Simulation summary

[BEEF-vdW] D022 VPt3 (I4/mmm), +3% biaxial strain in the (100) plane: DOS near E_F (about ±0.2 eV) = 0.905 states/eV per atom, avg. Fermi velocity v_F = 3.261 10⁵ m/s, spin polarization P close to the Fermi level = 36.18 %, highest spin moment of any atom = 0.863 μB, strain energy = 20.28 meV atom⁻¹, average in-plane normal stress (+ tensile, − compressive) = 6.813 GPa [expt.: unstrained VPt3 (phase not stated): ordered moment = 1 μB (for V, 1.7 K, atomically ordered)]
[DFT (LDA)] TiNiSi4 (P4/mmm), (100)-plane biaxial strain: -0.8%: DOS near E_F (about ±0.2 eV) = 0.367 states/eV per atom